Calculated properties

With DFT (r2SCAN), we obtain for an O atom (bonded to 1 In and 2 Ga; 3.15 Å from the defect) at an O vacancy (charge +2; the missing O was bonded to 2 In and 1 Ga; nearest metals In at 2.5 Å, Ga at 3.0 Å, In at 3.0 Å, Zn at 3.1 Å and In at 3.3 Å) in amorphous InGaZnO4 of low density (5.53 g/cm³) (remark: such values missed their lab check; a learned potential made the glass; the sign means little, as η is near 1) a C_Q (e²qQ/h) of ¹⁷O of 4.32 MHz and a quadrupolar asymmetry of 0.93.